DFT results

Ag2 O2 Sr1 (I4₁/amd, tetragonal) was studied in r2SCAN+D4, where its E_form equals -1.3 eV atom⁻¹.

Within r2SCAN, RbAuO2 (Cmcm) is found to have a lowest optical phonon frequency at Γ (imaginary shown as negative) of 66.24 cm⁻¹, an average lattice thermal conductivity at 300 K of 4.699 W/m-K and an isotropic average of the lattice thermal conductivity tensor at 300 K in the absence of isotopic disorder of 4.708 W/m-K.

Within OFR2, Nb1 O10 V3 (Pm, monoclinic) is found to have a hole conductivity effective mass (directional harmonic mean) of 2.185 m_e.

As3 B2 In4 Sb3 (P3m1, trigonal) was studied in PBEsol, where its elastic-constant Debye temperature TD equals 178.8 K.